First-principles data

Task: estimate the GGA-PBEsol result for MgGaPO (Pca21).
Answer: effective mass of electrons 0.23 mₑ

Task: estimate the HSE result for Mg4Te3O (#215).
Answer: effective mass of electrons 0.19 mₑ

Q: What does LDA give for AgZn2AlSe4 (#121)?
A: The effective mass of electrons is 0.09 mₑ.

Q: What does rVV10 give for Pb2SnI6 (#166)?
A: The effective mass of electrons is 0.31 mₑ.

Task: estimate the GGA-PBEsol result for NaYIn2Br6 (R3).
Answer: effective mass of electrons 1.19 mₑ

Q: What does HISS give for Li2CdSnTeSe3 (#8)?
A: The effective mass of electrons is 0.20 mₑ.

Q: What does LDA give for Ba3MgO4 (#221)?
A: The effective mass of electrons is 0.25 mₑ.

Q: What does GGA-PBEsol give for Ga2GeSe (#122)?
A: The effective mass of electrons is 0.02 mₑ.

Task: estimate the GGA-PBEsol result for CaCdZn5Se7 (#160).
Answer: effective mass of electrons 0.11 mₑ

Q: What does vdW-DF3-opt2 give for Ba4NaCuO6 (#12) (remark: doubtful)?
A: The effective mass of electrons is 4.15 mₑ.

Q: What does r²SCAN give for YSc3S8 (#1)?
A: The effective mass of electrons is 0.49 mₑ.

Task: estimate the GGA-PBEsol result for GeHfO4 (#65).
Answer: effective mass of electrons 0.33 mₑ

Task: estimate the r²SCAN result for In2Ga2AlAs4P (#8).
Answer: effective mass of electrons 0.07 mₑ

Q: What does SCAN+rVV10 give for YNbO4 (#65)?
A: The effective mass of electrons is 0.88 mₑ.

Q: What does HISS give for Pb5SSe2Te2 (#160)?
A: The effective mass of electrons is 0.15 mₑ.

Q: What does GGA-PBEsol give for SrLaPS (R3m)?
A: The effective mass of electrons is 0.34 mₑ.